DFT results

HfZr2Rh3 (Immm) / r²SCAN (remark: metallic, and in good metals electrons carry most of the heat) / ratio of bulk modulus to shear modulus 2.86 / longitudinal acoustic velocity 5.02 km s⁻¹ / transverse elastic wave velocity vt 2.45 km s⁻¹ / Debye sound velocity vD 2.76 km s⁻¹ / Debye temp. 314 K / κL,min 0.81 W/mK
MnPt2Zn2 (Cmmm) / r²SCAN / resistivity–mean free path product along the worst axis 37.5 ×10⁻¹⁶ Ω m²
K2ZnSbH (P21/m) / r2SCAN+rVV10 / ⟨V_Bader⟩(K) 24.1 Å³ / ⟨V_Bader⟩(Zn) 21.7 Å³ / ⟨V_Bader⟩(Sb) 55.0 Å³ / ⟨V_Bader⟩(H) 16.5 Å³
RbBaNbS4 (P21/m) / r2SCAN+rVV10 / ratio of bulk modulus to shear modulus 2.26 / longitudinal acoustic velocity 2.92 km s⁻¹ / transverse elastic wave velocity vt 1.54 km s⁻¹ / Debye sound velocity vD 1.72 km s⁻¹ / Debye temp. 164 K / κL,min 0.34 W/mK
Ag9Zn2In (P4/mmm) / r²SCAN / density of states at the Fermi level 0.28 per eV per atom
C24H18BrCo2KO8 (P-1) / r2SCAN+rVV10 / Co quadrupolar coupling magnitude 154 MHz / position of the highest-frequency peak in the cobalt NQR spectrum 33.0 MHz / EFG tensor eigenvalue Vzz for Br 3.04 ×10²¹ V/m² / ηQ(Br) 0.98 / Br quadrupolar coupling magnitude 22.7 MHz / position of the highest-frequency peak in the bromine NQR spectrum 13.0 MHz
YIrPtGe2 (P4/nmm) / r²SCAN / heat of formation -0.92 eV per atom
Nb2Co3Ir3 (P-6m2) / r²SCAN / ⟨V_Bader⟩(Nb) 11.9 Å³ / ⟨V_Bader⟩(Co) 11.8 Å³ / ⟨V_Bader⟩(Ir) 17.2 Å³